According to r2SCAN meta-GGA, cubic MoFeRuZn in #216 has a bare Drude plasma energy of 2.38 eV, a lowest plasmon energy of 15.85 eV, an α_s (opaque sample) of 38 %, a visible light transmittance of a 10 nm film of 13 % and an interband ε_2 averaged over 800–2500 nm of 55.

According to r²SCAN+rVV10, hexagonal LaGaSb2 in #191 has a bare Drude plasma energy of 3.32 eV, a lowest principal unscreened plasma frequency of 2.28 eV, a lowest plasmon energy of 13.96 eV, a plasmonic figure of merit −ε′/ε″ at 633 nm of 0.10, an α_s (opaque sample) of 41 % and a visible light transmittance of a 10 nm film of 28 %.

At the r2SCAN meta-GGA level, tetragonal MgHfPt2 in #123 shows a bare Drude plasma energy of 6.66 eV, a lowest principal unscreened plasma frequency of 6.43 eV, a lowest plasmon energy of 12.70 eV, a plasmonic figure of merit −ε′/ε″ at 633 nm of 0.51, an α_s (opaque sample) of 35 % and a visible light transmittance of a 10 nm film of 40 %.

At the r2SCAN meta-GGA level, LaPdAuSn2 in I-4m2 shows a bare Drude plasma energy of 5.24 eV, a lowest principal unscreened plasma frequency of 4.76 eV, a lowest plasmon energy of 12.25 eV, an α_s (opaque sample) of 45 %, a visible light transmittance of a 10 nm film of 32 % and a hyperbolic bandwidth of 0.00 eV.

According to r2SCAN meta-GGA, cubic ScRhPtAl in #216 has a bare Drude plasma energy of 5.87 eV, a lowest plasmon energy of 15.60 eV, a plasmonic figure of merit −ε′/ε″ at 633 nm of 0.37, an α_s (opaque sample) of 44 %, a visible light transmittance of a 10 nm film of 46 % and an interband ε_2 averaged over 800–2500 nm of 15.

According to r2SCAN meta-GGA, 3R-CaGe2 in #166 has a bare Drude plasma energy of 1.87 eV, a lowest principal unscreened plasma frequency of 1.62 eV, a lowest plasmon energy of 0.60 eV, an interband absorption edge of 0.99 eV, a width of the transparent region above the plasmon frequency of 0.40 eV and an α_s (opaque sample) of 58 %.

According to r2SCAN meta-GGA, URh6In in P4/mmm has a bare Drude plasma energy of 4.36 eV, a lowest principal unscreened plasma frequency of 4.24 eV, a lowest plasmon energy of 11.25 eV, a plasmonic figure of merit −ε′/ε″ at 633 nm of 0.05, an α_s (opaque sample) of 34 % and a visible light transmittance of a 10 nm film of 13 %.

At the r2SCAN meta-GGA level, tetragonal ScHfInGa in #99 shows a bare Drude plasma energy of 4.31 eV, a lowest principal unscreened plasma frequency of 3.10 eV, a lowest plasmon energy of 14.18 eV, an α_s (opaque sample) of 46 %, a visible light transmittance of a 10 nm film of 24 % and a hyperbolic bandwidth of 0.00 eV.

At the r2SCAN meta-GGA level, orthorhombic Mo2IrPd in #25 shows a bare Drude plasma energy of 5.49 eV, a lowest principal unscreened plasma frequency of 4.49 eV, a lowest plasmon energy of 10.80 eV, an α_s (opaque sample) of 36 %, a visible light transmittance of a 10 nm film of 12 % and a hyperbolic bandwidth of 0.00 eV.

At the r2SCAN meta-GGA level, HfPd2Au4 in C2/m shows a bare Drude plasma energy of 3.61 eV, a lowest principal unscreened plasma frequency of 2.74 eV, a plasmonic figure of merit −ε′/ε″ at 633 nm of 0.04, an α_s (opaque sample) of 41 %, a visible light transmittance of a 10 nm film of 20 % and a hyperbolic bandwidth of 0.00 eV.

According to r2SCAN meta-GGA, orthorhombic YbNiGa2 in #63 has a bare Drude plasma energy of 4.03 eV, a lowest principal unscreened plasma frequency of 3.45 eV, a lowest plasmon energy of 14.27 eV, a plasmonic figure of merit −ε′/ε″ at 633 nm of 0.15, an α_s (opaque sample) of 40 % and a visible light transmittance of a 10 nm film of 28 %.

At the r2SCAN meta-GGA level, tetragonal Nb2MoRh9 in #123 shows a bare Drude plasma energy of 5.31 eV, a lowest principal unscreened plasma frequency of 4.98 eV, a lowest plasmon energy of 9.69 eV, an α_s (opaque sample) of 32 %, a visible light transmittance of a 10 nm film of 7 % and a hyperbolic bandwidth of 0.00 eV.

At the r2SCAN meta-GGA level, MgAu3Zn2 in P4/mmm shows a bare Drude plasma energy of 8.47 eV, a lowest principal unscreened plasma frequency of 7.40 eV, a plasmonic figure of merit −ε′/ε″ at 633 nm of 0.74, an α_s (opaque sample) of 18 %, a visible light transmittance of a 10 nm film of 17 % and a hyperbolic bandwidth of 0.00 eV.

At the r²SCAN+rVV10 level, monoclinic NbPtSe4 in #8 shows a bare Drude plasma energy of 2.14 eV, a lowest principal unscreened plasma frequency of 1.08 eV, a lowest plasmon energy of 8.61 eV, an α_s (opaque sample) of 61 %, a visible light transmittance of a 10 nm film of 41 % and a hyperbolic bandwidth of 0.01 eV.

At the r2SCAN meta-GGA level, MgPt2Al in Fm-3m shows a bare Drude plasma energy of 8.08 eV, a lowest plasmon energy of 18.66 eV, a plasmonic figure of merit −ε′/ε″ at 633 nm of 0.84, an α_s (opaque sample) of 27 %, a visible light transmittance of a 10 nm film of 41 % and an interband ε_2 averaged over 800–2500 nm of 8.3.

According to r2SCAN meta-GGA, T2-phase Nb5GeB2 has a bare Drude plasma energy of 3.11 eV, a lowest principal unscreened plasma frequency of 3.00 eV, a lowest plasmon energy of 21.30 eV, an α_s (opaque sample) of 45 %, a visible light transmittance of a 10 nm film of 21 % and a hyperbolic bandwidth of 0.00 eV.

At the r2SCAN meta-GGA level, trigonal ordered Hf0.75Ti0.25P in #156 shows a bare Drude plasma energy of 3.05 eV, a lowest principal unscreened plasma frequency of 2.15 eV, a lowest plasmon energy of 19.66 eV, a plasmonic figure of merit −ε′/ε″ at 633 nm of 0.10, an α_s (opaque sample) of 45 % and a visible light transmittance of a 10 nm film of 28 %.

At the r2SCAN meta-GGA level, monoclinic AgGa2Al6 in #15 shows a bare Drude plasma energy of 5.77 eV, a lowest principal unscreened plasma frequency of 5.51 eV, a lowest plasmon energy of 14.32 eV, a plasmonic figure of merit −ε′/ε″ at 633 nm of 1.3, an α_s (opaque sample) of 16 % and a visible light transmittance of a 10 nm film of 9 %.

At the r²SCAN+rVV10 level, Cu3Te4 in C2/m shows a bare Drude plasma energy of 4.03 eV, a lowest principal unscreened plasma frequency of 2.56 eV, a lowest plasmon energy of 16.47 eV, a plasmonic figure of merit −ε′/ε″ at 633 nm of 0.54, an α_s (opaque sample) of 42 % and a visible light transmittance of a 10 nm film of 40 %.

According to r2SCAN meta-GGA, orthorhombic Ti4ZnN2 in #63 has a bare Drude plasma energy of 3.05 eV, a lowest principal unscreened plasma frequency of 1.99 eV, a lowest plasmon energy of 15.55 eV, an α_s (opaque sample) of 45 %, a visible light transmittance of a 10 nm film of 24 % and a hyperbolic bandwidth of 0.00 eV.

At the r2SCAN meta-GGA level, cubic SrPt6P2 in #205 shows a bare Drude plasma energy of 1.94 eV, a lowest plasmon energy of 23.30 eV, a plasmonic figure of merit −ε′/ε″ at 633 nm of 0.07, an α_s (opaque sample) of 45 %, a visible light transmittance of a 10 nm film of 27 % and an interband ε_2 averaged over 800–2500 nm of 39.

At the r2SCAN meta-GGA level, tetragonal La2Ni3AgSn4 in #115 shows a bare Drude plasma energy of 4.40 eV, a lowest principal unscreened plasma frequency of 3.85 eV, a lowest plasmon energy of 13.42 eV, an α_s (opaque sample) of 46 %, a visible light transmittance of a 10 nm film of 33 % and a hyperbolic bandwidth of 0.00 eV.

According to r2SCAN meta-GGA, orthorhombic La2NiC4 in #72 has a bare Drude plasma energy of 2.58 eV, a lowest principal unscreened plasma frequency of 2.04 eV, a lowest plasmon energy of 13.50 eV, an α_s (opaque sample) of 56 %, a visible light transmittance of a 10 nm film of 37 % and a hyperbolic bandwidth of 0.00 eV.

According to r²SCAN+rVV10, Bi4InTe7 in P-3m1 has a bare Drude plasma energy of 1.13 eV, a lowest principal unscreened plasma frequency of 0.77 eV, a lowest plasmon energy of 16.19 eV, an interband absorption edge of 0.65 eV, an α_s (opaque sample) of 40 % and a visible light transmittance of a 10 nm film of 8 %.

At the r2SCAN meta-GGA level, trigonal ordered LaPd2In0.5Al0.5 in #164 shows a bare Drude plasma energy of 4.74 eV, a lowest principal unscreened plasma frequency of 3.30 eV, a lowest plasmon energy of 11.75 eV, a plasmonic figure of merit −ε′/ε″ at 633 nm of 0.43, an α_s (opaque sample) of 40 % and a visible light transmittance of a 10 nm film of 48 %.

At the r2SCAN meta-GGA level, hexagonal Tm3Ni7B2 in #194 shows a bare Drude plasma energy of 2.84 eV, a lowest principal unscreened plasma frequency of 2.44 eV, a lowest plasmon energy of 10.98 eV, a plasmonic figure of merit −ε′/ε″ at 633 nm of 0.21, an α_s (opaque sample) of 40 % and a visible light transmittance of a 10 nm film of 24 %.

At the r2SCAN meta-GGA level, Ho2RhSi3 in P63/mmc shows a bare Drude plasma energy of 2.91 eV, a lowest principal unscreened plasma frequency of 2.85 eV, a lowest plasmon energy of 16.38 eV, an α_s (opaque sample) of 48 %, a visible light transmittance of a 10 nm film of 25 % and a hyperbolic bandwidth of 0.00 eV.

At the r2SCAN meta-GGA level, orthorhombic Sc3Co2Ge3 in #63 shows a bare Drude plasma energy of 1.89 eV, a lowest principal unscreened plasma frequency of 1.07 eV, a lowest plasmon energy of 16.97 eV, an α_s (opaque sample) of 49 %, a visible light transmittance of a 10 nm film of 30 % and a hyperbolic bandwidth of 0.00 eV.

According to r2SCAN meta-GGA, YInSn in P3m1 has a bare Drude plasma energy of 1.84 eV, a lowest plasmon energy of 12.91 eV, an α_s (opaque sample) of 46 %, a visible light transmittance of a 10 nm film of 21 %, a hyperbolic bandwidth of 0.00 eV and an interband ε_2 averaged over 800–2500 nm of 37.

At the r2SCAN meta-GGA level, monoclinic Ni3PdSi4 in #11 shows a bare Drude plasma energy of 5.05 eV, a lowest principal unscreened plasma frequency of 4.42 eV, a lowest plasmon energy of 20.62 eV, an α_s (opaque sample) of 46 %, a visible light transmittance of a 10 nm film of 23 % and a hyperbolic bandwidth of 0.00 eV.

At the r2SCAN meta-GGA level, orthorhombic Sc3Co2Ge7 in #65 shows a bare Drude plasma energy of 3.78 eV, a lowest principal unscreened plasma frequency of 2.27 eV, a lowest plasmon energy of 17.02 eV, an α_s (opaque sample) of 41 %, a visible light transmittance of a 10 nm film of 18 % and a hyperbolic bandwidth of 0.00 eV.

According to r²SCAN+rVV10, Ba2AuZnN in P21/m has a bare Drude plasma energy of 2.73 eV, a lowest principal unscreened plasma frequency of 1.85 eV, a lowest plasmon energy of 1.84 eV, a width of the transparent region above the plasmon frequency of 0.00 eV, an α_s (opaque sample) of 59 % and a visible light transmittance of a 10 nm film of 51 %.